Crystal, System, Method, Remark, Result
Al in place of Si at the interface of NiSi(010) on Si(001), 1.69×10¹⁴ per cm², DFT (r2SCAN), an idealized interface; this method failed its lab check, segregation energy (from the interior of Si) -1.54 eV; segregation energy (from the interior of NiSi) -0.17 eV; partition energy (inside NiSi less inside Si) -1.37 eV; shift of the electron barrier (doped less clean) 0.01 eV
interface between ScNi₂ and AlN(101̄0), -, r2SCAN with HSE06 band edges, this method failed its lab check, electron barrier 2.49 eV; hole barrier 3.12 eV
MoO₃(100) grown on cubic LaAlO₃(110), -, r2SCAN+rVV10 with HSE06 band edges, -, valence offset (film less substrate) -1.74 eV; conduction offset (film less substrate) -3.41 eV
V(110) on InTaO4(010) (wolframite structure), -, r2SCAN+rVV10, this method failed its lab check, work of separation 3.36 J/m²; work of adhesion (at most twice the metal's surface energy) 3.36 J/m²; contact angle 81 degrees